Computed values

BaAu₂SiTe₃Se in P1; HSE06 hybrid DFT; calculated band gap: 1.1 eV
ZrTi₃C₂S₂ in P3m1; DFT-LDA; volume: 13 Å³ per atom
HfV₅ in P3̄m1, lattice fixed to that of NbV₅; HSE06 hybrid DFT; density of states within about 0.2 eV of the Fermi level: 1.101 states/eV per atom
HfTi2AlB in P4/mmm, on the lattice of HfTi2InB; r2SCAN meta-GGA (remark: without LO-TO splitting); top optical phonon: 673 cm⁻¹